First-principles data

| formula | space group | method | VB spin splitting [meV] | valence-band spin-splitting coefficient α [eV Å] | conduction-band spin splitting [meV] | spin-splitting strength α in the conduction band [eV Å] |
|---|---|---|---|---|---|---|
| C<sub>10</sub>H<sub>18</sub>O<sub>4</sub>Sn<sub>2</sub> | P-1 | r2SCAN+SOC | 0.00 | 0.00 | 0.00 | 0.00 |
| RbKTl<sub>2</sub>Br<sub>4</sub> | P2/m | r2SCAN+SOC | 0.00 | 0.00 | 0.00 | 0.00 |